* CoMnNiZn in #216: r2SCAN+rVV10 average volume per atom 11.6 Å³ per atom